At the DFT-PBE level, LaCd2Ge2 (P-3m1) shows an average volume per atom of 25.6 A^3/atom.
At the DFT-PBEsol level, In₂Ga₃Al₃N₈ (Pm) (+1% biaxial strain in the (100) plane, other dimensions held) shows an average nearest-neighbour interatomic distance of 1.948 angstrom, a shortest bond length from In to its first coordination sphere of 2.098 angstrom and a longest In–neighbour distance in the first coordination sphere of 2.169 angstrom.
Measurements on InSb (F-43m) find a bulk modulus of 46.9 GPa. At the MS2 level, rocksalt InSb shows a bulk elastic modulus of 57 GPa.
According to LAK, alpha-Li₂O (-1% biaxial strain in the (111) plane) has a strain energy per atom of 0.324 meV per atom and a mean in-plane normal stress in the tension-positive convention of -1.375 GPa.
At the DFT-PBE level, ordered Si₀.₅Ge₀.₅ (R-3m) (on the lattice of SiSn) (remark: doubtful) shows an average DOS within approximately ±0.2 eV of the Fermi level of 0.052 states/eV per atom.
According to PBE+D3(BJ), InGa₃Se₃S (P3m1) has a conduction-band effective mass of 0.12 m0.
According to WC, Li4NiHg2Sn (R3m) (+1.6% uniaxial strain along [0001], other dimensions held) has an average DOS within approximately ±0.2 eV of the Fermi level of 0.344 states/eV per atom.
According to DFT-PBE, InGa₃AlN₅ (P1) (P1 order with 80% unlike pairs) has a conduction-band effective mass of 0.15 m0.
At the DFT-PBEsol level, Li₆CS (P-6m2) (+3% biaxial strain in the (0001) plane) shows an average DOS within approximately ±0.2 eV of the Fermi level of 0.096 states/eV per atom.
At the MACE-MPA-0+D3(BJ) (machine-learned potential) level, InAlO₃ (R3c) (+1% biaxial strain in the (11-20) plane, other dimensions held) shows a strain energy per atom of 2.426 meV per atom and a mean in-plane normal stress in the tension-positive convention of 3.683 GPa.
At the DFT-HSE06 level, NaBO₂ (P2₁/c) shows a computed E_g^dir of 5.957 eV.
At the PET-OMAD-S+D3(BJ) (machine-learned potential) level, Hg4SeTe2S (Pm) (Pm order with 62% unlike pairs) shows an energy per atom referenced to the Pm-ordered phase with 46% unlike pairs of 4.121 meV per atom.
According to TPSS, a nanosheet of BiInSe₃ (+0.75% biaxial strain in its plane) (remark: doubtful) has an ionization potential (IP) of 5.82 eV.
According to r2SCAN+rVV10, MgLa₄P₄O (P-43m) has an average volume per atom of 24.5 A^3/atom.
According to DFT-PBE, PbTiO₃ (I4/mcm) has a largest normal-mode wavenumber at the simulation cell's Brillouin-zone center of 758.6 cm-1.
When BaSnO3 (cubic perovskite, Pm-3m) is measured, the highest zone-centre phonon is 723 cm⁻¹ (single crystal, LO3 mode, flux-grown, far-IR spectroscopy). At the CHGNet 0.3.0 (machine-learned potential) level, cubic BaSnO₃ (Pm-3m) (+0.5% uniaxial strain along [111]) (remark: without LO-TO splitting) shows a highest-frequency Γ mode without LO–TO splitting of 515 cm-1.